First-principles data

According to r2SCAN, As2ClLa3O7 (space group P42/mnm) has a La 5d orbital occupancy per atom of 1.1, an occupied La 5d band center relative to the valence band maximum of -3.35 eV, a La 4f orbital occupancy per atom of 0.2, an occupied La 4f band center relative to the valence band maximum of -2.45 eV, an As 4s orbital occupancy per atom of 1.3 and an occupied As 4s band center relative to the valence band maximum of -7.12 eV.
At the r2SCAN+rVV10 level, Sr5Sn2Bi2 (space group Cmce) shows a Bi 6p orbital occupancy per atom of 4.8 and an occupied Bi 6p band center relative to the Fermi level of -1.23 eV.
At the r2SCAN+rVV10 level, Rb4AuCl3 (space group Cmmm) shows a Rb 4p orbital occupancy per atom of 6.0, an occupied Rb 4p band center relative to the valence band maximum of -9.69 eV, an Au 5d orbital occupancy per atom of 10, an occupied Au 5d band center relative to the valence band maximum of -1.12 eV, a Cl 3p orbital occupancy per atom of 5.8 and an occupied Cl 3p band center relative to the valence band maximum of -1.82 eV.
At the r2SCAN+rVV10 level, C6H7BrClN (space group P-1) shows a Br 4p orbital occupancy per atom of 5.7, an occupied Br 4p band center relative to the valence band maximum of -0.65 eV, a Cl 3p orbital occupancy per atom of 5.1 and an occupied Cl 3p band center relative to the valence band maximum of -3.04 eV.
At the r2SCAN+rVV10 level, GaIn2Se4 (space group I-42m) shows a Se 4p orbital occupancy per atom of 4.5 and an occupied Se 4p band center relative to the Fermi level of -4.11 eV.
According to r2SCAN, Mg3Pd12Pt (space group P4/mmm) has a Pd 4d orbital occupancy per atom of 9.4, an occupied Pd 4d band center relative to the Fermi level of -2.57 eV, a Pt 5d orbital occupancy per atom of 9.0 and an occupied Pt 5d band center relative to the Fermi level of -2.72 eV.
According to r2SCAN, Tl2MnHf2S6 (space group C2/m) has a Tl 6s orbital occupancy per atom of 1.9, an occupied Tl 6s band center relative to the valence band maximum of -4.64 eV, a Tl 6p orbital occupancy per atom of 0.9, a Mn 3d orbital occupancy per atom of 5.3, an occupied Mn 3d band center relative to the valence band maximum of -2.61 eV and a Hf 5d orbital occupancy per atom of 2.6.
According to r2SCAN, RhSn2Sr3 (space group Pnma) has a Rh 4d orbital occupancy per atom of 8.7, an occupied Rh 4d band center relative to the Fermi level of -1.91 eV, a Sn 5s orbital occupancy per atom of 1.7, an occupied Sn 5s band center relative to the Fermi level of -7.06 eV, a Sn 5p orbital occupancy per atom of 3.7 and an occupied Sn 5p band center relative to the Fermi level of -1.56 eV.
According to r2SCAN, Mg2Rh5Si2Zn (space group P4/mbm) has a Rh 4d orbital occupancy per atom of 8.6, an occupied Rh 4d band center relative to the Fermi level of -2.80 eV, a Zn 3d orbital occupancy per atom of 10, an occupied Zn 3d band center relative to the Fermi level of -7.13 eV, a Si 3p orbital occupancy per atom of 2.8 and an occupied Si 3p band center relative to the Fermi level of -4.76 eV.
At the r2SCAN level, CaMnSb3 (space group Pbcm) shows a Mn 3d orbital occupancy per atom of 5.6, an occupied Mn 3d band center relative to the Fermi level of -3.21 eV, a Sb 5s orbital occupancy per atom of 1.8, an occupied Sb 5s band center relative to the Fermi level of -9.32 eV, a Sb 5p orbital occupancy per atom of 3.8 and an occupied Sb 5p band center relative to the Fermi level of -2.79 eV.
According to r2SCAN, BiIr2SbTi2 (space group Pm) has a Ti 3d orbital occupancy per atom of 2.8, an occupied Ti 3d band center relative to the valence band maximum of -1.74 eV, an Ir 5d orbital occupancy per atom of 8.1, an occupied Ir 5d band center relative to the valence band maximum of -2.96 eV, a Bi 6s orbital occupancy per atom of 1.7 and an occupied Bi 6s band center relative to the valence band maximum of -11.68 eV.
According to r2SCAN+rVV10, Cu2TaSe4 (space group P-42m) has a Cu 3d orbital occupancy per atom of 9.6, an occupied Cu 3d band center relative to the Fermi level of -2.42 eV, a Ta 5d orbital occupancy per atom of 3.9, a Se 4p orbital occupancy per atom of 4.5 and an occupied Se 4p band center relative to the Fermi level of -2.76 eV.
At the r2SCAN level, Al3Pd4Y2Zn (space group P-4m2) shows an Y 4d orbital occupancy per atom of 1.9, an occupied Y 4d band center relative to the Fermi level of -2.33 eV, a Pd 4d orbital occupancy per atom of 9.4, an occupied Pd 4d band center relative to the Fermi level of -3.75 eV, a Zn 3d orbital occupancy per atom of 10 and an occupied Zn 3d band center relative to the Fermi level of -7.36 eV.
At the r2SCAN level, Ca4In2Sn5 (space group P2/m) shows a Sn 5p orbital occupancy per atom of 3.0 and an occupied Sn 5p band center relative to the Fermi level of -2.37 eV.
According to r2SCAN, B2Hf2InRu5 (space group P4/mbm) has a Hf 5d orbital occupancy per atom of 2.7, an occupied Hf 5d band center relative to the Fermi level of -2.58 eV, a Ru 4d orbital occupancy per atom of 7.3, an occupied Ru 4d band center relative to the Fermi level of -2.43 eV, an In 5s orbital occupancy per atom of 1.0 and an occupied In 5s band center relative to the Fermi level of -6.53 eV.
According to r2SCAN+rVV10, C28H32Cl2MnN8O2 (space group P-1) has a N 2p orbital occupancy per atom of 3.3, an occupied N 2p band center relative to the valence band maximum of -6.23 eV, a H 1s orbital occupancy per atom of 0.6, an occupied H 1s band center relative to the valence band maximum of -7.58 eV, a Mn 3d orbital occupancy per atom of 5.2 and an occupied Mn 3d band center relative to the valence band maximum of -1.97 eV.
At the r2SCAN level, Na4ScNp3N8 (space group C2/m) shows a N 2p orbital occupancy per atom of 3.9 and an occupied N 2p band center relative to the Fermi level of -3.12 eV.
At the r2SCAN level, Cu2In9Sr3 (space group Immm) shows a Cu 3d orbital occupancy per atom of 9.8, an occupied Cu 3d band center relative to the Fermi level of -3.01 eV, an In 5s orbital occupancy per atom of 1.2, an occupied In 5s band center relative to the Fermi level of -5.77 eV, an In 5p orbital occupancy per atom of 2.4 and an occupied In 5p band center relative to the Fermi level of -2.76 eV.
At the r2SCAN level, CuFePdRh (space group F-43m) shows a Cu 3d orbital occupancy per atom of 9.7 and an occupied Cu 3d band center relative to the Fermi level of -2.23 eV.
According to r2SCAN+rVV10, BiLa3N (space group P63/mmc) has a Bi 6p orbital occupancy per atom of 3.6, an occupied Bi 6p band center relative to the Fermi level of -2.66 eV, a N 2p orbital occupancy per atom of 3.8 and an occupied N 2p band center relative to the Fermi level of -3.53 eV.
At the r2SCAN+U level, Co3Ti(PO4)4 (space group Pm) shows an O 2p orbital occupancy per atom of 5.0 and an occupied O 2p band center relative to the valence band maximum of -3.82 eV.
According to r2SCAN, T′-La2O4Pd has an O 2p orbital occupancy per atom of 4.8 and an occupied O 2p band center relative to the Fermi level of -2.36 eV.
According to r2SCAN, Na2LiIrH6 (space group P-3m1) has an Ir 5d orbital occupancy per atom of 8.2, an occupied Ir 5d band center relative to the valence band maximum of -1.11 eV, a H 1s orbital occupancy per atom of 1.3 and an occupied H 1s band center relative to the valence band maximum of -2.28 eV.
At the r2SCAN level, Ac(HF)(BF4)2F (space group P21/m) shows an Ac 6d orbital occupancy per atom of 0.8, an occupied Ac 6d band center relative to the valence band maximum of -2.55 eV, an Ac 5f orbital occupancy per atom of 0.4, an occupied Ac 5f band center relative to the valence band maximum of -1.71 eV, a B 2p orbital occupancy per atom of 0.8 and an occupied B 2p band center relative to the valence band maximum of -4.46 eV.